Calculated properties

| formula | space group | case | method | remark | result |
|---|---|---|---|---|---|
| fluorine substituting for oxygen in amorphous InGaZnO4 with a low density of 5.24 g/cm³ | - | in place of an O atom that had two Zn neighbors at 1.86 and 1.89 Å and one In neighbor at 2.05 Å | HSE06 (relaxed in HSE06) | a learned potential made the glass; not checked against measurements; one site in one model | Fermi level, counted upwards from the conduction band minimum, at which the ion takes two electrons and parts into a neutral O vacancy and a distant ion (charge +1) 0.25 eV |
| gas-phase conversion of Rh(CH2CHCH2)3 to Rh(CH2CHCH2)2(CH3S) via protonolysis by CH3SH with release of CH3CHCH2 | - | - | transition-state theory with Eckart tunneling on r2SCAN-D4//ωB97X-D3(BJ) | the same calculation in ωB97M-V missed its lab check on rates | base-10 logarithm of the limiting high-pressure rate constant k∞ in cm³ molecule⁻¹ s⁻¹ at 100 °C -15.5; base-10 logarithm of the limiting high-pressure rate constant k∞ in cm³ molecule⁻¹ s⁻¹ at 200 °C -15.4; base-10 logarithm of the limiting high-pressure rate constant k∞ in cm³ molecule⁻¹ s⁻¹ at 300 °C -15.4; base-10 logarithm of the limiting high-pressure rate constant k∞ in cm³ molecule⁻¹ s⁻¹ at 400 °C -15.3 |
| gas-phase dissociative electron attachment e⁻ + RhCp(CO)(NCMe) → Rh(CO)(NCMe)⁻ (rearranged) + Cp | - | NCMe: acetonitrile | PBE0-D3(BJ)//ωB97X-D3(BJ) | not checked against measurements | thermochemical threshold Eth(0 K) 1.31 eV |
| amorphous ternary oxide containing indium and zinc in a mole ratio of 1 to 1 | - | In atom (neighbours O at 2.10, 2.12, 2.18, 2.21, 2.24 and 2.27 Å; nearest metal Zn at 3.14 Å; 3.05 Å from the defect) at interstitial H (charge +1; as a hydroxyl; nearest metals In at 2.6 Å, In at 2.7 Å, In at 2.8 Å, Zn at 3.0 Å and In at 3.1 Å) | HSE06 on r2SCAN geometries | such values missed their lab check, which had only other elements; a learned potential made the glass | QCC C_Q for In-115 158 MHz; quadrupolar asymmetry 0.50 |
| homogeneous gas reaction in which Hf(CH3)2F2 and Al(CH3)3 swap ligands to yield Hf(CH3)3F and Al(CH3)2F | - | - | collision-limit rate theory on ωB97M-V//ωB97X-D3(BJ) | not checked against measurements; no saddle was found, and the real rate may be far lower | base-10 logarithm of an upper bound on the probability of reaction per collision (100 °C, high-pressure limit) -3.8; base-10 logarithm of an upper bound on the probability of reaction per collision (200 °C, high-pressure limit) -2.8; base-10 logarithm of an upper bound on the probability of reaction per collision (300 °C, high-pressure limit) -2.1; base-10 logarithm of an upper bound on the probability of reaction per collision (400 °C, high-pressure limit) -1.7 |
| amorphous In-Ga-Zn-O (In:Ga:Zn = 10:1:1) | - | In atom (neighbours O at 2.10, 2.18, 2.21, 2.25 and 2.43 Å; H at 1.83 Å; nearest metal Zn at 3.14 Å; 1.83 Å from the defect) at an O vacancy holding two H (charge 0; as two H on metals; the missing O was bonded to 2 Ga and 1 Zn; nearest metals Ga at 1.6 Å, Ga at 2.1 Å, Zn at 2.1 Å, Ga at 3.2 Å and In at 3.5 Å) | LAK ΔSCF on r2SCAN geometries | not checked against measurements; a learned potential made the glass; includes a lasting rearrangement of the glass | In 3d core-level binding energy shift relative to the In average in the defect-free film -0.26 eV |
| a single Mg adatom at a close-packed step of Pt(100) | - | - | transition-state theory on PBEsol with r2SCAN+rVV10's prefactor | the same calculation in r2SCAN+rVV10 missed its lab check on barriers; the prefactor is assumed, and may be tenfold off | per-path rate constant for interlayer exchange down the step at 25 °C 1e-08 s⁻¹; per-path rate constant for interlayer exchange down the step at 100 °C 0.00015 s⁻¹; per-path rate constant for interlayer exchange down the step at 250 °C 8.4 s⁻¹; per-path rate constant for interlayer exchange down the step at 400 °C 3600 s⁻¹ |
| aqueous-phase Si–N bond scission by HF + H3O⁺ in the SiCN model cluster SiF3-NHCH3 | - | 3 extra explicit H2O, [preassociated etchant] = 1 M, associative alternative to the lowest-energy path found | LC-ωPBE-D3(BJ)/SMD//B3LYP-D4 | this method missed its lab check; ωB97M-V's Si-N barriers are far below those from measured etch rates | Gibbs free energy barrier at 25 °C (largest rise from the reactants or any preceding minimum) 79.3 kJ/mol |
| cubic InP | No. 216 | Re on the In site, overall spin moment 1 μB when the defect charge is +1, 0 μB when it is 0 | HISS | this method missed its lab check | donor level (+/0) above Ev 0.69 eV; donor level (+/0) below Ec 1.04 eV |
| O_i defect in amorphous In-Zn oxide, cation ratio In:Zn = 2:1 | - | site where the 0 charge state forms a peroxide anion, each O coordinated to two In, at 2.21 and 2.37 Å for one O and 2.18 and 2.18 Å for the other | DD-PBE0 | a learned potential made the glass; not checked against measurements, and a related check on crystals missed; one site in one model; includes a lasting rearrangement of the glass | transition level (0/2-) below Ec 0.86 eV; transition level (0/2-) above Ev 1.73 eV |
| gaseous GaCl2(PH3) | - | name: dichloro(phosphine)gallium | binary-encounter-Bethe (BEB) theory on Hartree-Fock orbitals with an ωB97M-V threshold | this method missed its lab check | maximum total ionisation cross section by electron impact 13.9 Å² |
| β-Si3N4 | - | vanadium on the Si site, charge 0, spin 1/2, about Cs symmetry, nucleus: Si with 4 N at 1.72 to 1.73 Å, 3.08 Å from the atom with the most spin | DFT-HSE06 | the isotropic part lacks core polarization | ²⁹Si a_iso -15.1 MHz; axial component b of the ²⁹Si hyperfine tensor (A∥ = a + 2b) -1.39 MHz |
| tetragonal ZrSiO4 | No. 141 | F interstitial defect | r2SCAN with HSE06 band edges | a lower state may be missing; a further charge may be stable | lowest stable charge state -1 e |
| hydroxylated α-Al2O3(0001) surface with 15.3 nm⁻² of bridging OH | - | reaction O-H* + O-La(OH)2* → (O)2La(OH)* + H2O (condensation; following O-H* + LaCp3 → O-La(C5H5)2* + CpH and then O-La(C5H5)2* + H2O → O-La(C5H5)(OH)* + CpH and then O-La(C5H5)(OH)* + H2O → O-La(OH)2* + CpH; the grafted La is bonded to one O and two OH of the surface), 1.37 nm² supercell | r2SCAN+rVV10 | - | length of the newly formed La–O bond in the product 2.25 Å |
| amorphous ternary oxide containing indium and zinc in a mole ratio of 1 to 2 | - | Zn atom (bonded to 5 O at 1.99 to 2.21 Å), defect-free, melt-quenched sample 7 | r2SCAN with semicore states | such values missed their lab check; a learned potential made the glass | QCC C_Q for Zn-67 11.4 MHz |
| gas-phase oxidative addition Ru(cod)(CO)2 + HCl → RuH(cod)Cl(CO)2 | - | cod: 1,5-cyclooctadiene | PBE0-D3(BJ) on a saddle from the learned potential OrbMol-v2 | not checked against measurements; DFT didn't confirm this saddle | ΔEel(separated reactants → TS) for step 2 of 2 on the singlet potential energy surface -24.5 kJ/mol |
| gaseous SiMeCl2 | - | name: dichloro(methyl)silicon | binary-encounter-Bethe (BEB) theory on Hartree-Fock orbitals with an ωB97M-V threshold | this method missed its lab check | maximum total ionisation cross section by electron impact 12.0 Å² |
| bare Ge(100) p(2×2) surface with tilted dimers | - | I atom (bonded to Hf) of intact adsorbed HfI4, adsorbate coverage of 0.78 per nm² | r2SCAN on r2SCAN+rVV10 geometries | - | Bader effective charge of iodine in the ground state -0.49 e |
| cubic PtAl2 | No. 225 | F interstitial defect, in equilibrium with F2 at 1 bar, compound phases excluded | PBEsol on rescaled r2SCAN geometries | not checked against measurements; the lowest interstitial has a host atom off its site, which may take a high barrier to reach; in the undisturbed crystal it would dissolve less, bind to vacancies more strongly and perhaps move faster; beyond the dilute limit, so only a formal value | log₁₀ solubility of F (F/host atomic ratio) at 100 °C 26.3; log₁₀ solubility of F (F/host atomic ratio) at 400 °C 13.2; log₁₀ solubility of F (F/host atomic ratio) at 800 °C 7.2 |
| CCHCHCC(ads) → CCHCHC(ads) + C(ads) on Rh(100) | - | - | r2SCAN+rVV10//rev-vdW-DF2 | the same calculation in rev-vdW-DF2 missed its lab check | energy barrier for the surface reaction from the adsorbed initial state 0.79 eV |
| amorphous ternary oxide containing gallium and zinc in a mole ratio of 1 to 1 | - | Zn atom (neighbours O at 1.91, 2.07, 2.21 and 2.24 Å; H at 1.68 Å; nearest metal Zn at 2.64 Å; 1.68 Å from the defect) at interstitial H (charge -1; as H on metal; nearest metals Zn at 1.7 Å, Zn at 1.7 Å, Ga at 2.6 Å, Ga at 3.0 Å and Zn at 3.4 Å) | DFT-r2SCAN | not checked against measurements; a learned potential made the glass; the structure isn't a minimum in HSE06; usually not the lowest form at this charge; without the cell's charged background, about 0.2 eV higher per unit of positive charge; with the core hole its sign may differ | initial-state Zn 1s core-level binding energy shift relative to the Zn average in the defect-free film 0.44 eV; initial-state Zn 1s core-level binding energy shift relative to the same atom in the defect-free structure 0.12 eV |
| monoclinic ZrO2 | P21/c | Ga on Zr's site next to Nb on Zr's site, charge +1, spin 1/2, about C1 symmetry, nucleus: Ga with 6 O at 1.91 to 2.15 Å, part of the defect, 2.15 Å from the atom with the most spin | PBEsol on HSE06 geometries | a lower, rearranged state exists; the isotropic part lacks core polarization | isotropic hyperfine parameter a(⁶⁹Ga) -50.9 MHz; axial hyperfine coupling constant b of ⁶⁹Ga (with A∥ = a + 2b) -0.80 MHz |
| HfZrO4 | Pc | Ga on Hf's site next to N on O's site, polar orthorhombic phase, Hf and Zr in alternate (001) planes, charge +3, spin 1/2, on the O site with 1 Hf and 2 Zr at a mean 2.11 Å, about C1 symmetry, nucleus: Hf with 7 O at 2.09 to 2.27 Å, 2.98 Å from the atom with the most spin | DFT-HSE06 | the isotropic part lacks core polarization | ¹⁷⁷Hf HFC principal value Aii (lowest in magnitude) 18.1 MHz; principal component of A(¹⁷⁷Hf) with the second-largest magnitude 18.2 MHz; ¹⁷⁷Hf HFC principal value Aii (greatest in magnitude) 23.6 MHz |
| single interstitial B atom in a-TiSi | - | starting positions at the largest voids, after relaxation, mean over sites | PBEsol on r2SCAN geometries | the same calculation in r2SCAN missed its lab check; a learned potential made the glass; the glass settled further at some sites; single hops understate the barrier to diffusion | minimum single-hop barrier 0.81 eV; solution energy at the easiest hop's saddle against bulk B 0.76 eV |
| the product complex of the gas-phase protolysis GaHF2 + H2 → GaH2F + HF | - | singlet | ωB97X-D3(BJ) | - | Ga–F distance (bond broken in the reaction) 2.22 Å; gallium-fluorine bond order from Mayer analysis for the bond that the reaction breaks 0.26; interatomic distance for the H–H bond that undergoes cleavage 3.09 Å; Mayer index for the H–H bond that undergoes scission 0.00; r_Ga–H (bond formed during the reaction) 1.55 Å; bond order (Mayer) of the Ga–H bond formed on going from reactants to products 0.95 |
| gaseous Pt(CO)2 | - | name: dicarbonylplatinum | binary-encounter-Bethe (BEB) theory on G0W0 levels//ωB97X-D3(BJ) | not checked against measurements | maximum total ionisation cross section by electron impact 13.3 Å²; electron energy at which the ionization cross section peaks 80 eV |
| Ga dangling bond (backed by three N) after F addition, near the SiO2/GaN(1-100) interface | - | 0.7 angstroms inside the GaN from interface 2 | DFT-HSE06 | one site in one model | net magnetic moment (spin only) in charge state 0 0.00 μ_B; shortest bond distance from the F atom, to a neighbouring Ga, charge state 0 1.763 Å; IAO partial charge on F (charge state 0) -0.53 e |
| gas-phase conversion of HfI4 to Hf(SiCl3)I3 via silylation by Si2Cl6 with release of SiCl3I | - | - | ωB97X-D3(BJ) | - | entropy of activation at 298 K and 1 bar (singlet pathway, from separated reactants) -194.8 J/(mol K); ZPVE term in the enthalpy barrier for the singlet channel with respect to infinitely separated reactants 1.5 kJ/mol |
| OH-terminated α-cristobalite SiO2(101), 4.9 single SiOH/nm² | - | reaction O-WF5* + N2H4 → O-WF4(NHNH2)* + HF (co-reactant's ligand exchange; following O-H* + WF6 → O-WF5* + HF; the grafted W is bonded to one O of the surface), 1.63 nm² surface cell | transition-state theory on HSE06-D3(BJ)//r2SCAN+rVV10 | r2SCAN+rVV10 missed its lab check on barriers; a higher saddle may lie on the way; a lower path may exist | log10[k(300 °C)/s⁻¹], starting from the adsorbed state -0.1; log10[k(400 °C)/s⁻¹], starting from the adsorbed state 1.5 |
| H adatom on the Si-terminated ZrSi2(021) surface | - | axis convention c < a < b, Γ_H = 1.6 nm⁻², preferred site | r2SCAN+rVV10 on rescaled rev-vdW-DF2 geometries | the same calculation in rev-vdW-DF2 missed its lab check on pure metals | dissociative adsorption energy of gaseous H2 per H atom (negative for exothermic adsorption) -0.57 eV |
| reaction TiCpCl3* + SiH3* → TiCpCl2* + SiH3Cl* on Si/Ti-terminated C54-TiSi2(131) (axes a < b < c) | - | - | optB88-vdW//rev-vdW-DF2 | this method puts whole depositions too far uphill | reaction energy at infinite separation of the adsorbed species -0.41 eV |
| wurtzite ZnO with Na on 16.7% of the cation sites and Y on 16.7% of the cation sites | - | stress-free, one quasi-random Zn32Na8Y8O48 cell | HSE06 on r2SCAN+rVV10 geometries | this method missed its lab check | theoretical E_gap (counting any defect levels) 2.67 eV |